Within rev-vdW-DF2//r²SCAN+rVV10, the etch step HCl(g) → Cl (on 2 Hf) + H (on 1 O) (HCl splitting its H-Cl bond, starting over Hf and O) on bare monoclinic HfO2(001) (1.06 nm² cell) (remark: not checked against measurements; the surface is metastable, as it has a lower form) is found to have a reaction energy (from the separated reactants to the product) of -1.99 eV.
Within r²SCAN+rVV10, an m-ZrO₂ (001) slab in vacuum (P21/c, 3 cation layers) (clean surface) (remark: not checked against measurements; it may have no barrier to the lower form; only metastable) is found to have a mean bond length of O bound to 2 cations (at the face with the higher vacuum level) of 2.04 Å, a mean Bader charge of O bound to 2 cations (at the face with the higher vacuum level) of -1.28 e, a mean bond length of O bound to 3 cations (at the face with the higher vacuum level) of 2.06 Å, a mean Bader charge of O bound to 3 cations (at the face with the higher vacuum level) of -1.29 e, a mean bond length of O bound to 4 cations (at the face with the higher vacuum level) of 2.26 Å and a mean Bader charge of O bound to 4 cations (at the face with the higher vacuum level) of -1.37 e.
The reaction PH3(g) → PH2* + H* (dissociative adsorption) at the two atoms of one dimer (bare Ge and bare Ge) on clean 2×1 Si(001) with all top-layer sites occupied by germanium (periodic surface cell, 2.36 nm²) was studied in r²SCAN+rVV10, where its zero-point correction to the activation barrier (from the adsorbed state) equals -0.10 eV, its zero-point correction to the transition-state energy (relative to the separated reactants) equals -0.02 eV, its zero-point correction to the adsorption energy before reaction equals 0.09 eV and its zero-point correction to the reaction energy (from the separated reactants to the product) equals 0.04 eV.
Within LAK on r²SCAN geometries, an O atom (bonded to 4 In; 2.82 Å from the defect) at interstitial H (charge -1; as a hydroxyl; nearest metals In at 2.6 Å, Zn at 2.6 Å, In at 2.7 Å, Zn at 2.7 Å and In at 2.8 Å) in amorphous In-Ga-Zn oxide (In:Ga:Zn = 5:1:6) (remark: such values missed their lab check; a learned potential made the glass; the structure isn't a minimum in HSE06; it may ionize in a larger cell; metals trap two of the electrons, and in HSE06 such forms are almost never as stable as charge +1) is found to have a quadrupole coupling C_Q of ¹⁷O of 2.02 MHz.
Within DFT-r2SCAN, an O atom (neighbours Zn at 1.93 Å (which has 4 O), Zn at 1.95 Å (5 O), In at 2.08 Å (5 O); 2.64 Å from the defect) at interstitial H (charge -1; as H on metal; nearest metals In at 1.8 Å, In at 1.9 Å, Zn at 3.1 Å, In at 3.3 Å and Ga at 3.3 Å) in amorphous In-Ga-Zn oxide (In:Ga:Zn = 4:1:1) (remark: such values missed their lab check; a learned potential made the glass; usually not the lowest form at this charge) is found to have a quadrupole coupling C_Q of ¹⁷O of 3.69 MHz and a field-gradient asymmetry η of 0.86.
Within DFT-r2SCAN, off-center Cl_Mo in Al₈Mo₃ [C2/m] (Mo site with multiplicity 2 and Wyckoff letter a, axes chosen so that β = 101°) (remark: not checked against measurements) is found to have a formation energy relative to that of Cl's most stable site (extreme Al-rich limit, where a native defect costs no energy) of 0.31 eV, a formation energy relative to that of Cl's most stable site (extreme Mo-rich limit, where a native defect costs no energy) of 1.60 eV and a formation energy relative to that of Cl's most stable site (chemical potentials midway between their two extremes) of 0.31 eV.
Sb in place of one Mo atom 3.1 Å below the Si-terminated tetragonal MoSi2(112) surface was studied in rev-vdW-DF2 (remark: this method missed its lab check on pure metals; metastable, as a structure with a displaced host atom lies lower), where its substitution energy (Sb taken from gaseous SbH3 minus 3/2 H2, Mo returned to solid Mo) equals 2.94 eV and its segregation energy (from the like site 5.0 Å deep, negative if this site is favored) equals -1.04 eV.
The reaction AlEt3 → AlEt2* + Et* (AlEt3 = triethylaluminium) at a full inhibitor layer of butanethiol (bound by BuSH → C4H9S* + ½ H2; 5.9 per nm²), less one molecule per cell, on bare Mo(110) slab (simulation cell cross-section 1.54 nm²) was studied in rev-vdW-DF2//r²SCAN+rVV10 (remark: not checked against measurements; the inhibitors move aside, over an unknown barrier), where its reaction energy (from the separated reactants to the adsorbed products) equals 0.76 eV.